Task: estimate the r2SCAN meta-GGA result for Gd1 Ge1 Sc1 [No. 139].
Answer: permittivity at 633 nm (ε1) 6.3 and permittivity at 633 nm (ε2) 21

Task: estimate the r2SCAN meta-GGA result for Cr1 Ir2 Ni8 [No. 12].
Answer: nearest neighbours (Ni–Ni) 2.45 Å, nearest neighbours (Ni–Ir) 2.49 Å and nearest neighbours (Cr–Ni) 2.50 Å

Task: estimate the r2SCAN meta-GGA result for C4 La3 Rh1 [No. 12].
Answer: volume 18 Å³/atom

Task: estimate the r2SCAN+rVV10 result for C$_{8}$H$_{6}$AgF$_{6}$N$_{4}$P [No. 43].
Answer: calculated least direct gap 2.59 eV

Q: What does r2SCAN meta-GGA give for As4 Ba1 Cu8 [No. 87]?
A: The electrons per atom (filled shells, As 4p) is 4.3 and the band centre from the Fermi level (filled shells, As 4p) is -3.75 eV.

Q: What does r2SCAN+U+rVV10 shifted to the HSE06 gap give for Br5 Cl1 K2 Mo1 [No. 5]?
A: The refractive index at 589 nm (at 3° from a) is 2.03, the refractive index at 589 nm (nearly perpendicular to the ab plane) is 2.03 and the refractive index at 589 nm (along b) is 2.19.

Q: What does r2SCAN shifted to the HSE06 gap + SOC give for Cs2 I5 Pa1 S1 [No. 107]?
A: The refractive index at 589 nm (across c) is 2.11 and the refractive index at 589 nm (along c) is 2.13.

Q: What does r2SCAN meta-GGA give for Ag1 O24 P6 Sn4 [No. 2]?
A: The electron density of states mass is 2.8 m_e, the effective density of conduction states at 300 K is 1.2e+20 per cm³, the distance to the next conduction band of its spin is 4.32 eV, the distance to the conduction bottom of the other spin is 4.02 eV, the hole mass is 6.7 m_e and the hole density of states mass is 4.2 m_e.

Task: estimate the r2SCAN meta-GGA result for Y2Cu3Zn [Fmmm].
Answer: mean Bader basin volume (Y) 16.0 Å³, mean Bader basin volume (Cu) 20.1 Å³ and mean Bader basin volume (Zn) 20.2 Å³

Q: What does r2SCAN+rVV10 give for Y6GaBi2 [P-62m]?
A: The site moments (Ga) is -0.11 μB.

Q: What does r2SCAN meta-GGA give for Mg1 Mn3 Pt12 [No. 123]?
A: The field gradient Vzz (Mg) is 0.05 ×10²¹ V/m², the field gradient's asymmetry (Mg) is 0.00, the quadrupole coupling size (Mg) is 0.263 MHz and the highest NQR line (Mg) is 0.079 MHz.

Q: What does r2SCAN meta-GGA give for Au1 Pd2 Zr1 [No. 59]?
A: The nearest neighbours (Pd–Au) is 2.83 Å and the nearest neighbours (Zr–Pd) is 2.84 Å.

Task: estimate the r2SCAN+rVV10 result for C$_{6}$H$_{7}$Br$_{4}$NTi [No. 14].
Answer: electrons per atom (filled shells, N 2p) 3.6, band centre from the valence band top (filled shells, N 2p) -4.76 eV, electrons per atom (filled shells, H 1s) 0.7, band centre from the valence band top (filled shells, H 1s) -5.06 eV, electrons per atom (filled shells, Ti 3d) 2.3 and band centre from the valence band top (filled shells, Ti 3d) -2.12 eV

Task: estimate the r2SCAN meta-GGA result for Mg1 Ni1 Si1 [No. 129].
Answer: permittivity at 633 nm (ε1) -2.6 and permittivity at 633 nm (ε2) 7.8

Q: What does r2SCAN meta-GGA give for Bi1 Ga2 Zr5 [No. 140]?
A: The resistivity times mean free path along worst axis is 23.5 ×10⁻¹⁶ Ω m².

Q: What does r2SCAN+rVV10 give for C$_{11}$H$_{9}$N$_{5}$O [No. 4]?
A: The electrons per atom (filled shells, C 2p) is 2.6, the band centre from the valence band top (filled shells, C 2p) is -5.33 eV, the electrons per atom (filled shells, H 1s) is 0.7, the band centre from the valence band top (filled shells, H 1s) is -6.27 eV, the electrons per atom (filled shells, O 2p) is 4.7 and the band centre from the valence band top (filled shells, O 2p) is -3.21 eV.

Task: estimate the r2SCAN meta-GGA result for Co1 Ti2 Zr1 [No. 62].
Answer: mean Bader basin volume (Zr) 17.8 Å³, mean Bader basin volume (Ti) 13.8 Å³ and mean Bader basin volume (Co) 22.0 Å³

Task: estimate the r2SCAN+rVV10 shifted to the HSE06 gap result for Ag1 Ba1 Nb1 Se4 [No. 11].
Answer: refractive index at long wavelengths 2.70, electronic permittivity 7.27, refractive index at 589 nm 3.18, birefringence at long wavelengths 0.162, birefringence at 589 nm 0.317 and onset of direct absorption at 1 per μm 2.19 eV

Task: estimate the r2SCAN meta-GGA result for Au1 Pd1 Si2 Sr1 [No. 119].
Answer: nearest neighbours (Si–Si) 2.43 Å, nearest neighbours (Au–Si) 2.54 Å, nearest neighbours (Pd–Si) 2.54 Å and nearest neighbours (Sr–Si) 3.32 Å

Q: What does r2SCAN meta-GGA give for Mg6Zn2In [Immm]?
A: The mean Bader basin volume (Mg) is 9.4 Å³, the mean Bader basin volume (Zn) is 38.8 Å³ and the mean Bader basin volume (In) is 53.0 Å³.

Task: estimate the r2SCAN+U result for Ca1 O6 Pu1 Ra2 [No. 12].
Answer: formation energy -3.1 eV/atom

Q: What does r2SCAN meta-GGA give for Ir5 La12 Ni2 [No. 12]?
A: The resistivity times mean free path along worst axis is 42.3 ×10⁻¹⁶ Ω m².

Q: What does r2SCAN + SOC give for Ac1 Al1 Li2 O4 [No. 121]?
A: The valence spin splitting is 0.00 meV and the conduction spin splitting is 0.00 meV.

Task: estimate the r2SCAN + SOC result for Ba6 Bi3 P1 [No. 14].
Answer: valence spin splitting 0.00 meV, valence spin splitting coefficient α 0.00 eV Å, conduction spin splitting 0.00 meV and conduction spin splitting coefficient α 0.00 eV Å